Rh2O3(II)-type In$_{2}$O$_{3}$ | DFT-LDA (remark: doubtful: it includes the strain energy of another functional's geometry) | energy relative to the Ia-3 phase 31.43 meV per atom